Computed values

Crystal  Symmetry  System  Method  Net moment [μB per atom]
Cu₂Ta₂O₇  C2, no. 5  -  GGA-PBE  0.00
TiYSc₂O₆  R32, no. 155  at 15 GPa  mBJ  0.10
V2Te3  R-3  +2% biaxial strain in the (0001) plane, other dimensions held  optB86b-vdW  0.81
YFeO₃  R3̄, no. 148  -  HSE06 hybrid DFT  0.00